Fe4Ga2Ni in R-3m, no. 166, neutral Ni-on-Fe antisite defect (NiFe) (next to 7 Fe, 4 Ga and 3 Ni), 28-atom cell, from the pure elements; r2SCAN meta-GGA; formation energy E_f: -0.30 eV